compound & symmetry & method & nearest neighbours (Hf–Pt) [Å] & nearest neighbours (Hf–As) [Å] \\
\hline
PtHf$_6$As$_2$ & No. 189 & DFT (r2SCAN) & 2.65 & 2.82 \\